We ran r²SCAN on Wᵢ in monoclinic hafnium(IV) oxide (M_tot = 0 μ_B at q = 0, M_tot = 1 μ_B at q = -1) (remark: the spin is unsure) and found that its mass-weighted lattice relaxation ΔQ between the 0 and -1 charge states is 6.28 amu^½ Å and its largest shift in atomic position between the relaxed 0 and -1 charge states is 0.46 Å.
When the Hf(Al)–Hf(Al) center in theta-aluminum(III) oxide (charge +1, spin 1/2, on the Al site with 6 O at a mean 1.93 Å and the Al site with 6 O at a mean 1.93 Å, about Cs symmetry, nucleus: Hf with 6 O at 2.02 to 2.15 Å, part of the defect and with the most spin, mean of 2 alike) is calculated with PBEsol on HSE06 geometries (remark: hardly checked against measurements for such a metal; the orbital term is left out, and may be large; the isotropic part lacks core polarization), the isotropic component of the ¹⁷⁷Hf hyperfine tensor is -25.2 MHz and the ¹⁷⁷Hf dipolar HFC A_dip (A∥ = A_iso + 2A_dip) is -11.3 MHz.
We ran r2SCAN-D4/SMD//B3LYP-D4 on the aqueous reaction H3PO4 + Si(OH)3(OSi(OH)(OSi(OH)3)2) → Si(OH)(OSi(OH)3)2(OP(O)(OH)2) + Si(OH)4 (undissociated molecules at 1 mol/L in pure water, no explicit solvent) (remark: checked against only a few measurements) and found that its Gibbs free energy of reaction at 25 °C is 2.1 kJ/mol.
We ran r2SCAN+rVV10 on a shorted capacitor of polar (Pca21) ZrO2 (001) between Ti-ended TiN(111) electrodes (8 cation planes thick, rock-salt TiN strained to fit the film, abrupt single-domain model, polarization counted from cubic fluorite, with 1/2 F added for each outermost cation at its top interface, polarized toward the top interface, planes counted from the interface that the polarization points away from) (remark: not checked against measurements) and found that its DOS at the Fermi level in cation layer 7 is 0.028 per eV per cation and its DOS at the Fermi level in cation layer 8 is 0.18 per eV per cation.
When H₃PO₄-mediated Si–N bond cleavage in the SiF₃-NHSi(OH)₃ cluster model of SiN_x in water (extra explicit waters: 3, etchant: 1 M, mechanism: associative) is calculated with LC-ωPBE-D3(BJ)/SMD//B3LYP-D4 (remark: this method missed its lab check), the relative Gibbs energy of the pre-reactive complex (25 °C, separated reactants as zero) is 23.6 kJ/mol, the ΔG(INT1, adduct) at 25 °C relative to separated reactants is -1.2 kJ/mol, the relative Gibbs energy of TS2 (hydrogen transfer, 25 °C, separated reactants as zero) is 24.7 kJ/mol, the Gibbs free energy of the second intermediate (adduct) relative to the separated reactants at 25 °C is -18.4 kJ/mol, the ΔG(isolated reactants → TS3) at 25 °C with the Si-O bond forming in TS3 is 5.8 kJ/mol and the Int3 adduct free energy vs. free reactants (25 °C) is -33.9 kJ/mol.
We ran GGA-PBEsol on the band of the O-H stretch of weakly hydrogen-bonded OH bonded to two Zn (one mode per cell) at the reacting site after the step O-AlCl2* + H2O → O-AlCl(OH)* + HCl (earlier: AlCl3 monomer binds at O-H and loses Cl as HCl) on amorphous InGaZnO₄ surface model (OH coverage = 6.9 nm⁻²) (simulation cell of 1.2 nm²) (remark: not checked against measurements; one small patch, and a learned potential made the glass; the product may have lower forms; rough, from few k-points) and found that its infrared intensity per cell, sum of the two in-plane polarizations is 370 km/mol.
We ran r²SCAN on a pair of substitutional titanium (replacing cobalt) and interstitial carbon atoms in cobalt metal (space group #225) (separated by 2.05 Å, 4 host atoms adjacent to both, 5 Co around C, 108-site supercell) and found that its d_min(C-Co) is 1.80 Å.
We ran PBEsol on HSE06 geometries on Cr(Ge) in diamond-cubic germanium (space group #227) (at the measured lattice, charge 0, spin 1, about Td symmetry, nucleus: Ge with 4 Ge at 2.45 Å, 6.21 Å from the atom with the most spin, mean of 12 alike) (remark: may be spin-contaminated) and found that its Voronoi spin population of the atom is -0.011 electrons.
We ran HSE06//r2SCAN+rVV10 on the removal of one surface atom as TiF4(g) on rearranged form of fluorinated rutile TiO2(110), with terminal F and bridging F, after adsorbing 5.2 HF per nm² (1.15 nm² cell) (remark: not checked against measurements; a rebuilt layer, which a real surface needn't reach; an upper bound; sensitive to the slab's thickness) and found that its energy required for removal at the least strongly held site found, any ligands being taken from the surface is 0.79 eV.
We ran rev-vdW-DF2 on CH₃CH₂OH* → CH₂CH₂OH* + H* on Ru(0001) with 3.1 Me-amd per nm² (1.59 nm² cell, Me-amd: N,N'-dimethylacetamidinate) (remark: this method missed its lab check on clean surfaces' barriers; it binds differently on the clean surface; the clean surface's cell may differ in width) and found that its ETS(covered) − ETS(clean), both relative to the gas phase is 0.88 eV.
When an O atom (bonded to 2 In and 1 Ga; 3.59 Å from the defect) at an O vacancy (charge +2; the missing O was bonded to 1 In and 2 Ga; nearest metals Ga at 1.9 Å, Ga at 2.1 Å, In at 2.4 Å, In at 3.4 Å and In at 3.6 Å) in indium gallium oxide (amorphous, 1 In per 1 Ga) is calculated with r²SCAN (remark: such values missed their lab check; a learned potential made the glass), the oxygen-17 quadrupolar coupling C_Q is 5.11 MHz and the quadrupole asymmetry parameter η is 0.54.
We ran PBEsol on HSE06 geometries on the F(O)–F(O) center in zircon-type ZrSiO₄ (charge +1, spin 1/2, about C2 symmetry, nucleus: Zr with 6 O at 2.14 to 2.33 Å and 2 F at 2.32 Å, with the most spin) (remark: hardly checked against measurements for such a metal; this charge is never the stable one; much of the isotropic part may be the PAW potential's error; the isotropic part is numerically unsure by about 3 MHz; the orbital term is left out, and may be large; the isotropic part lacks core polarization) and found that its a_iso(⁹¹Zr) is 107 MHz.
We ran rev-vdW-DF2 on Si₃H₈* → SiH₃SiH₂SiH₂* + H* over RuSi(110) in the CsCl structure type, Ru/Si-terminated, carrying 3.1 PF₃/nm² (A = 0.97 nm²) (remark: this method missed its lab check on clean surfaces' barriers; an adsorbate has partly split; it may split as it lands; the top lies below the separated reactants or products) and found that its activation barrier relative to the adsorbed reactant is -0.01 eV.
We ran r2SCAN+rVV10 on a surface Mo atom (bonded to O and 10 Mo, and to O of the adsorbate; 1.0 Å below the adsorbate-free surface's top heavy atom) beside reacted Hf(MeCp)2Me(OMe) (split into C13H17HfO (on Mo and O) and CH3 (on Mo)) on O-covered Mo(110) (0.50 ML, threefold sites, 2×1) (at a coverage of 0.55/nm²) (remark: other products may be lower) and found that its Mo-O bond distance is 2.09 Å, its Mo-Mo bond length (min) is 2.58 Å, its largest bonded Mo–Mo distance is 3.28 Å and its Mo(surface)-O(adsorbate) bond distance is 2.34 Å.
When the tetragonal P42/nmc phase of HfO₂ with 6.25% of its cations replaced by Sr, one adjacent cation plane after another along the c axis of the polar phase, and 3.12% of its O atoms removed for charge neutrality (no applied stress or strain, modeled with a Hf₃₀Sr₂O₆₂ cell) is calculated with HSE06 on r2SCAN+rVV10 geometries (remark: the same calculation in r2SCAN+rVV10 missed its lab check; the tetragonal cell is distorted, and is tetragonal only on average), the ΔE relative to the polar Pca2_1 phase is 7.2 meV per formula unit.
We ran r2SCAN+rVV10 on the reaction Si-H* + SiH3(NiPr2) → Si-SiH3* + HNiPr2 (ligand exchange on a hydrogen-ended surface) on 4H-SiC(0001) with one H adatom on each top-layer Si (simulation cell of area 0.98 nm²) (remark: not checked against measurements; on the hexagonally stacked one of this polytype's two terraces) and found that its E(pre-reaction complex) − E(surface) − E(gas-phase reactant) is -0.44 eV, its energy of the separated products relative to the separated reactants is 0.32 eV, its reaction energy from isolated reactants to adsorbed products (before desorption) is 0.00 eV and its ΔE for desorption of the volatile product is 0.32 eV.